Computed values

Co/Si-terminated CoSi(100) with one Co atom 4.3 Å below the surface replaced by Sn was studied in BEEF-vdW on rescaled rev-vdW-DF2 geometries (remark: the same calculation in rev-vdW-DF2 missed its lab check on pure metals; the clean slab may be magnetic), where its substitution energy (Sn taken from solid α-Sn, Co returned to ferromagnetic solid Co) equals 4.80 eV.
*Al(Me-amd)I → *Al(Me-amd) + *I on CoAl(110) (Al/Co termination) (Me-amd: N,N'-dimethylacetamidinate) was studied in optB88-vdW//rev-vdW-DF2 (remark: the same calculation in rev-vdW-DF2 missed its lab check; a bond is so stretched that an adsorbate may be little more than its pieces), where its activation barrier from the adsorbed reactant equals 0.15 eV.
Within PBEsol ΔSCF on r2SCAN+rVV10 geometries, a C atom (bonded to 3 H and N; one of 8 alike) of intact adsorbed Zr(NMe2)4 on OH/H-terminated Si(100)-(2×1) (one of each per dimer, all OH on the same side of the dimer row) (θ = 0.85 nm⁻²) (remark: not checked against measurements; at best metastable, as a reacted form is lower) is found to have a core-level C 1s binding-energy shift (relative to C bonded to 3 H and N in gaseous Zr(NMe2)4) of -1.44 eV.
Within B2GP-PLYP-D3(BJ)//ωB97X-D3(BJ), the gas-phase dissociative ionization e⁻ + disilazane → SiH3NH⁺ (rearranged) + SiH3 + 2 e⁻ (remark: not checked against measurements) is found to have a thermochemical threshold energy at 0 K of 10.41 eV.
Within HSE06, a P substitutional on Hf in HZO (space group Cmmm, #65) (Δμi = 0 for all elements, relative to the elemental phases) (remark: a hybrid suits this metal reservoir poorly; not checked against measurements) is found to have a formation energy with Fermi level in mid gap of 6.44 eV, a most stable charge with Fermi level in mid gap of 1 e, a formation energy with Fermi level at valence band top (charge +1) of 3.78 eV and a formation energy with Fermi level at valence band top (charge -1) of 10.86 eV.
Within r2SCAN+rVV10//rev-vdW-DF2, the (103) surface of NbAl3 (space group I4/mmm) (outer planes as cut: Al/Nb/Al/Al at depths of 0.0/0.6/1.2/1.7 Å, axes: 3.8 × 3.8 × 8.6 Å) (remark: not checked against measurements) is found to have a work function of 4.45 eV.
Within r2SCAN, Sn at the coincidence interface of Cu(111) with Ti(0001) (one solute atom per 0.66 nm², matched at 4:3 surface cells, rotated by 30°, Ti strained by -0.6% and -0.6%) (remark: not checked against measurements; an idealized interface, with no sites tried inside the Ti) is found to have a segregation energy from a substitutional site in bulk Cu (negative if bound) (most stable site) of -0.25 eV.
Within transition-state theory with Eckart tunneling on PW6B95-D3(BJ)//ωB97X-D3(BJ), the bimolecular gas-phase insertion step SiF2 + MoO2Cl2 → MoO2(SiClF2)Cl (remark: the same calculation in ωB97M-V missed its lab check on rates; a lower saddle may exist; may be far slower at low pressure) is found to have a log10 of the rate constant in cm³ molecule⁻¹ s⁻¹ (100 °C, high-pressure limit) of -14.7, a log10 of the rate constant in cm³ molecule⁻¹ s⁻¹ (200 °C, high-pressure limit) of -14.7, a log10 of the rate constant in cm³ molecule⁻¹ s⁻¹ (300 °C, high-pressure limit) of -14.7 and a log10 of the rate constant in cm³ molecule⁻¹ s⁻¹ (400 °C, high-pressure limit) of -14.6.
Within ωB97X-D3(BJ), an intermediate of the gas-phase reaction Ru(C2H5)Cp(CO)2 + SiCl(OSiH3)3 → RuCpCl(CO)2 + Si(OSiH3)3(CH2CH3) (singlet, whose only reacting bonds are the old Ru-C and the new Si-C; second reactant: a molecular model of a chloride; surface modeled: silica) is found to have a Ru-C distance (bond that the reaction breaks) of 2.49 Å, a Ru-C Mayer bond order (bond that the reaction breaks) of 0.38, a Si-Cl distance (bond that the reaction breaks) of 3.21 Å, a Si-Cl Mayer bond order (bond that the reaction breaks) of 0.14, a Ru-Cl distance (bond that the reaction forms) of 3.50 Å and a Ru-Cl Mayer bond order (bond that the reaction forms) of 0.06.
Within RPBE//r2SCAN+rVV10, the reaction La* + 3 F* + 3 Hhfac(g) → La vacancy + La(hfac)3(g) + 3 HF(g) at a top La atom (originally bonded to 9 F) on LaF3(0001) slab (1.33 nm² supercell) (remark: r2SCAN+rVV10 missed its lab check on which materials etch) is found to have an overall reaction energy per atom removed of 2.54 eV.
Within ωB97M-V/SMD//B3LYP-D4, the wet-etch step in which aqueous OH⁻ breaks the Ge-H bond of SiGe (modeled as the cluster Ge(SiH3)2(OH)-H) (3 additional explicit water molecules, 1 M etchant, associative mechanism) (remark: this method missed its lab check; rough, as its top isn't a saddle; ωB97M-V's barriers for Ge and SiGe are far above those from measured etch rates) is found to have a Gibbs energy barrier at 25 °C (largest rise from the reactants or any minimum reached first) of 97.1 kJ/mol, a log10 of the Eyring rate per bond in s⁻¹ (25 °C, 1 mol/L of etchant) of -4.2 and a log10 of the second-order Eyring rate constant per bond in L mol⁻¹ s⁻¹ (25 °C, dilute limit) of -4.2.
An O atom (bonded to 1 In and 3 Ga; 3.05 Å from the defect) at an O vacancy holding one H (charge -1; as H on metal; the missing O was bonded to 2 Ga and 1 Zn; nearest metals Zn at 1.6 Å, Ga at 1.8 Å, Ga at 1.9 Å, Zn at 3.2 Å and In at 3.3 Å) in am-InGaZnO4 was studied in LAK on r2SCAN geometries (remark: such values missed their lab check; a learned potential made the glass; it may ionize in a larger cell; metals trap two of the electrons, and in HSE06 such forms are almost never as stable as charge +1), where its quadrupole coupling C_Q of ¹⁷O equals 3.08 MHz.